DFT results

crystal & symmetry & system & lab value & theory & remark & result \\
\hline
monoclinic Al$_{10}$Ga$_2$As$_7$PSb$_4$ & Cm & - & - & PET-MAD-S 1.6 (machine-learned potential) & - & E$_f$ -0.43 eV atom⁻¹ \\
monoclinic Ga$_8$Ag$_3$Y$_3$ & C2/m & Sc$_{Y}$ (17-fold site), substitution level 1/6 & - & HSE06 & doubtful: it includes the strain energy of another functional's geometry & ΔE$_{sub}$ 0.62 eV \\
AuY & - & (100) slab, ≈11 Å thick, Au → Co substitution at the outermost Au sites & - & HSE06 & doubtful & work function φ 3.01 eV \\
tetragonal NbTaY$_2$Si$_2$ & P$\bar{4}$m2 & Y$_{i}^{×}$, 24-atom simulation cell, with respect to the elemental phases & - & PBEsol & - & E$_f$ 3.57 eV \\
trigonal Ga$_2$Au$_2$MgSr(10$\bar{1}$0) surface & P$\bar{3}$m1 & 7.7 Å thick film & - & r2SCAN & - & surface energy 0.95 J/m² \\
monoclinic NaHClBr(010) surface & Cm & 6.6 Å thick film & - & HSE06 & - & surface energy 0.13 J/m² \\
Hf5C4N & Immm & (010) surface, 4.6 Å film & - & PBEsol & - & work function φ 2.97 eV \\
rhombohedral InCdSbSe & R3m & - & - & PBEsol & without LO-TO splitting & top zone-centre optical mode 185 cm⁻¹ \\
tetragonal BiFeBa$_2$O$_6$ & I4/mmm & V$_{O}^{×}$, 30-atom simulation cell, with respect to the elemental phases & - & PBEsol & not the ground state & E$_f$ 1.65 eV \\
orthorhombic InHg$_2$RbTe$_4$ & I222 & - & - & mTASK & - & effective mass of electrons 0.36 m0 \\
CoNi2Se4 & C2/m & (010) surface, 9.0 Å film & - & r2SCAN & - & average nearest-neighbour interatomic distance 2.302 angstrom; geometric slab thickness excluding atomic radii 7.527 angstrom; minimum interatomic distance 2.227 angstrom \\
Mg5Y & P4/mmm & (101) surface, 6.7 Å film & - & LDA & - & surface energy 0.95 J/m² \\
Pt5S4Se5Te & P3m1 & - & - & r2SCAN & - & D(E) averaged from about 0.4 eV below to about 0.4 eV above E$_F$ 0.225 states/eV per atom \\
orthorhombic ScTeI & Pmmn & two-dimensional crystal, 3-layer slab & - & rVV10 & - & directional harmonic mean hole mass ⟨1/m$_h$*⟩⁻¹ 0.243 m0 \\
monoclinic Al$_2$InP$_3$(010) surface & Cc & 11.9 Å thick film & - & PBEsol & - & electron affinity (EA) 4.31 eV \\
hexagonal WSi2 & P6222 & S substituting for Si, 16.7% S & - & r2SCAN+SOC & - & theoretical energy gap between occupied and unoccupied states 0.000 eV \\
tetragonal Cu$_2$Au(001) surface & I4$_1$/amd & 17.2 Å thick film & - & r2SCAN+rVV10+SOC & - & surface energy 1.58 J/m² \\
L12 Pd3Sn & Pm-3m & Ni substituting for Pd, 4.17% Ni & - & r2SCAN & - & net μ$_{spin}$ per cell 0.074 Bohr magnetons; maximum spin magnetic moment on a single atom 0.092 Bohr magnetons \\
TiMoMn4 & F-43m & Sc substituting for Ti, 1 in 4 & - & OFR2 & - & ΔE$_{sub}$ 0.67 eV \\
InScSb$_6$Se$_8$Te$_4$ & - & two-dimensional crystal & - & r2SCAN & doubtful & ionisation energy 5.78 eV \\
cubic NbPbF$_6$ & Fm$\bar{3}$m & - & - & optPBE-vdW & doubtful: it includes the strain energy of another functional's geometry & E$_f$ -2.86 eV atom⁻¹ \\
Al4Zr2C5 & R-3m & In substituting for Al (site 2 of 2), 25% In & - & LAK & - & D(E) averaged from about 0.4 eV below to about 0.4 eV above E$_F$ 0.117 states/eV per atom \\
2H-CuScO$_2$ & - & vanadium substitutional on Cu, 5.56% V substitution & undoped CuScO2 (phase not stated): optical gap 3.3 eV & HSE06 & doubtful & theoretical largest energy gap near the Fermi level 1.590 eV \\
triclinic GaAl$_3$Sr$_6$As$_8$ & P1 & - & - & PBEsol & - & effective mass of electrons 0.29 m0 \\